First-principles data

r2SCAN predicts that Nb2TmB6 (P6/mmm, hexagonal) has a volume of 9.8 Å³/atom.
r2SCAN+rVV10 gives SnCdGeAsP (P1, triclinic) a volume of 23.8 Å³/atom.
r2SCAN predicts that the (110) surface of chalcopyrite LiGaTe2 (I-42d) (remark: on (110), C next to Ga, H to Ga and Te) has a barrier to splitting adsorbed CH4 in r2SCAN of 1.88 eV, a barrier to splitting gaseous CH4 in r2SCAN of 1.76 eV and a transition-state energy for splitting CH4 in r2SCAN of 1.76 eV.
HSE06+D3 gives Ga3CuAs2Se2 (P-4m2, tetragonal) a net magnetic moment of 0.00 μB/atom.
optB86b-vdW predicts that InAl16Sb15O48 (R3) has a net magnetic moment of 0.00 μB/atom.
r2SCAN+rVV10 gives IrCo2 (Cm, monoclinic) a largest atomic moment of 2.07 μB, a magnetisation of 1.39 T, a size of the spin polarisation at Fermi level of 43 % and a lead of parallel spins over the best other order of 70 meV per magnetic atom.
r2SCAN gives the (1 1 -2) monoclinic Ni4B3 surface (no spin) a surface energy of 2.11 J/m2.
r2SCAN+rVV10 predicts that the (2 0 -1) Nb5Sr4O15 surface (C2/m, monoclinic) has a surface energy of 1.52 J/m2.